Calculated properties

bare NiSi(010), in the setting Pnma, whose b is the shortest axis, surface Ni atom (bonded to 4 Si, and to Cl of the adsorbate; 0.2 Å above the adsorbate-free surface's top heavy atom) beside reacted SiMeCl3 (split into CH3Cl2Si (on Ni and Si) and Cl (on Si)), coverage 0.89 per nm² | r2SCAN ΔSCF on r2SCAN+rVV10 geometries (remark: its lab check passed, but had no case like this; the thin slab distorts; the surface is metastable, as it has a lower form; other products may be lower) | XPS chemical shift of Ni 2p3/2 from the substrate component: -0.89 eV | Ni 2p3/2 initial-state shift vs. the substrate line: -0.91 eV | final-state relaxation term in BE(Ni 2p3/2) − BE(substrate Ni 2p3/2): 0.02 eV